Calculated properties

Crystal & Symmetry & Method & Remark & ΔH$_f$ [eV atom⁻¹] \\
\hline
MgS$_2$SeTeZn$_3$ & Pm & PET-OMat-S (machine-learned potential) & - & -0.79 \\
MnTiV$_2$ & Fm-3m & HSE06 hybrid DFT & - & 0.48 \\
Ir5CoNi2 & I4/mmm & MS2 & doubtful: it includes the strain energy of another functional's geometry & 0.09 \\
CoGa$_2$MgSr & P4/mmm & MACE-MPA-0 (machine-learned potential) & - & -0.27 \\